Simulation summary

substitutional beryllium on an tungsten site in a-W36Si14N50, averaged over sites
functional: RPBE on r2SCAN geometries
remark: not checked against measurements; a learned potential made the glass; other atoms move most in some hops; sites were chosen for an easy hop of the host's atom
E_m (hop into adjacent W vacancy): 0.75 eV

In on W's site in amorphous Ru46W28N26, mean over sites
functional: PBEsol on r2SCAN geometries
remark: not checked against measurements; a learned potential made the glass; some hops end in hardly any well; only 2 sites gave a value; sites were chosen for an easy hop of the host's atom
E_m (hop into adjacent W vacancy): 1.75 eV

substitutional hafnium on an tungsten site in a-W64B20N16, averaged over sites
functional: PBEsol on r2SCAN geometries
remark: not checked against measurements; a learned potential made the glass; some hops end in hardly any well; only 2 sites gave a value; sites were chosen for an easy hop of the host's atom
E_m (hop into adjacent W vacancy): 0.72 eV

Pd on W's site in amorphous W36Si14N50, mean over sites
functional: RPBE on r2SCAN geometries
remark: not checked against measurements; a learned potential made the glass; only 2 sites gave a value; sites were chosen for an easy hop of the host's atom
E_m (hop into adjacent W vacancy): 0.87 eV